Simulation summary

We ran HSE06 hybrid DFT on the Hf_Nb defect in NbRu2Ni (P4/mmm, #123) (1 of 8 replaced) and found that its density of states within about 0.4 eV of the Fermi level is 0.587 states/eV per atom.
When the As_S defect (site 5 of 5) in Zr4S5SeTe2 (Pm, #6) (1 of 15 replaced) is calculated with r2SCAN meta-GGA, the density of states within about 0.4 eV of the Fermi level is 0.148 states/eV per atom.
We ran r2SCAN+D3(BJ)-ATM on Ca2ZnSn (P4/mmm, #123) and found that its density of states within about 0.4 eV of the Fermi level is 0.376 states/eV per atom.
We ran r2SCAN+SOC on the Sn_Si defect (8-fold site) in CaNi4Si6 (I-42m, #121) (1 of 18 replaced) and found that its density of states within about 0.4 eV of the Fermi level is 0.337 states/eV per atom.